Crystal	Space group	Theory	Bulk modulus K [GPa]
rhombohedral BST 50/50 (BaSrTi2O6)	#160	N12	125